## Fe2Pd (space group P-3m1)
PBEsol+SOC results
net magnetic moment μ: 1.98 μB per atom

## Mn2TiS4 (space group Cm), +1.6% biaxial strain in the (001) plane, other dimensions held
r2SCAN results
net magnetic moment μ: 1.43 μB per atom